Calculated properties

## AgAl6 in I4/mmm, No. 139
DFT (LDA) results
density of states N(E) averaged over approximately E_F ± 0.2 eV: 0.363 states/eV per atom

## HfMoSn2Se8 in C2/m, No. 12, 2D sheet, number of layers: 1
DFT-HSE06 results
remark: not the ground state
density of states N(E) averaged over approximately E_F ± 0.2 eV: 0.116 states/eV per atom
spin polarization near the Fermi level: 6.70 %
maximum site-projected spin moment: 1.812 μB

## Cr4SnS8 in F-43m, No. 216, (001) face, t_film = 15.0 Å
DFT (LDA) results
density of states N(E) averaged over approximately E_F ± 0.2 eV: 0.306 states/eV per atom
spin polarization near the Fermi level: 73.00 %
maximum site-projected spin moment: 2.865 μB

## Zr2TiN in P63/mmc, (11-20) surface, 6.3 Å film
DFT (LDA) results
density of states N(E) averaged over approximately E_F ± 0.2 eV: 1.351 states/eV per atom

## Mn2Co3Al in Cmmm, No. 65, (100) face, t_film = 7.9 Å
DFT-HSE06 results
density of states N(E) averaged over approximately E_F ± 0.2 eV: 0.314 states/eV per atom
spin polarization near the Fermi level: 9.51 %
maximum site-projected spin moment: 3.900 μB

## Pd2CuIn in I4/mmm, No. 139, (100) face, t_film = 6.1 Å
DFT-PBEsol results
density of states N(E) averaged over approximately E_F ± 0.2 eV: 0.348 states/eV per atom

## Hf5Te4 in I4/m, No. 87, (101) face, t_film = 7.0 Å
DFT-r2SCAN results
density of states N(E) averaged over approximately E_F ± 0.2 eV: 0.691 states/eV per atom

## Ti3Au4Al in I4/mmm, No. 139, (100) face, t_film = 4.4 Å
DFT-r2SCAN results
density of states N(E) averaged over approximately E_F ± 0.2 eV: 0.724 states/eV per atom
spin polarization near the Fermi level: 24.51 %
maximum site-projected spin moment: 1.118 μB

## SrFeCoSi2 in I-4m2, (100) surface, 7.9 Å film
DFT-HSE06 results
density of states N(E) averaged over approximately E_F ± 0.2 eV: 0.179 states/eV per atom
spin polarization near the Fermi level: 92.74 %
maximum site-projected spin moment: 2.474 μB

## Ti5MoCu2 in I4/mmm, (100) surface, 4.4 Å film
DFT-r2SCAN results
density of states N(E) averaged over approximately E_F ± 0.2 eV: 1.432 states/eV per atom

## Ru2Si, (010)-oriented film, about 8 Å thick, with palladium in place of the outermost ruthenium
DFT-HSE06 results
density of states N(E) averaged over approximately E_F ± 0.2 eV: 0.359 states/eV per atom

## Hf2Zr2CN in Cmmm, (100) surface, 7.5 Å film
DFT-PBEsol results
density of states N(E) averaged over approximately E_F ± 0.2 eV: 0.833 states/eV per atom

## IrPt4Pd3 in I4/mmm, No. 139, (100) face, t_film = 5.8 Å
DFT (LDA) results
remark: doubtful
density of states N(E) averaged over approximately E_F ± 0.2 eV: 1.904 states/eV per atom

## Ca5PdAg4 in P4/mmm, No. 123
TM results
density of states N(E) averaged over approximately E_F ± 0.2 eV: 0.636 states/eV per atom

## PtCuAl, (110)-oriented film, thickness ≈ 8 Å
r²SCAN+SOC results
density of states N(E) averaged over approximately E_F ± 0.2 eV: 0.388 states/eV per atom

## MgAu2Sn in Fm-3m, No. 225, (110) face, t_film = 4.8 Å
MVS results
density of states N(E) averaged over approximately E_F ± 0.2 eV: 0.422 states/eV per atom

## Sc3Au2Cu in P4/mmm, No. 123, (110) face, t_film = 11.7 Å
DFT-PBEsol results
density of states N(E) averaged over approximately E_F ± 0.2 eV: 0.805 states/eV per atom

## ordered InP0.8As0.2 in R-3m, No. 166
DFT-PBEsol results
remark: doubtful
density of states N(E) averaged over approximately E_F ± 0.2 eV: 0.450 states/eV per atom

## SrLa2 in I4/mmm, No. 139, (110) face, t_film = 13.2 Å
WC results
remark: doubtful
density of states N(E) averaged over approximately E_F ± 0.2 eV: 1.624 states/eV per atom

## HfCoSi in P4/nmm
DFT-r2SCAN results
density of states N(E) averaged over approximately E_F ± 0.2 eV: 0.646 states/eV per atom

## MnNi5, (10-10)-oriented film, approximately 7 Å in thickness, {11-20}-oriented in the parent hexagonal frame, palladium in place of the outermost nickel
HISS results
density of states N(E) averaged over approximately E_F ± 0.2 eV: 0.186 states/eV per atom
spin polarization near the Fermi level: 9.54 %
maximum site-projected spin moment: 4.237 μB

## Y4AsTe3 in I4/mmm, No. 139, (100) face, t_film = 6.0 Å
N12 results
remark: doubtful
density of states N(E) averaged over approximately E_F ± 0.2 eV: 0.497 states/eV per atom

## MgPt5Al2 in I4/mmm, No. 139, (100) face, t_film = 6.0 Å
DFT-HSE06 results
remark: doubtful
density of states N(E) averaged over approximately E_F ± 0.2 eV: 0.367 states/eV per atom

## Pd5BiSe2 in I4/mmm, No. 139
DFT (LDA) results
density of states N(E) averaged over approximately E_F ± 0.2 eV: 0.531 states/eV per atom